Computed values

crystal; system; method; remark; effective coordination number (ECN) in cation layer 7, counting from the face with higher E_vac; effective coordination number (ECN) in cation layer 8, counting from the face with higher E_vac
freestanding (110)-oriented monoclinic Hf0.5Zr0.5O2 (P21/c) thin film with a thickness of 8 cation layers; Hf and Zr in alternate planes, at -3% biaxial strain, bare; r2SCAN+rVV10; not checked against measurements; 6.6; 5.3